AlGaNb6 (No. 200) was studied in MS2 (remark: doubtful: it includes the strain energy of another functional's geometry), where its energy of mixing from Nb3Al and Nb3Ga in the Pm-3n structure equals -2.367 meV/atom.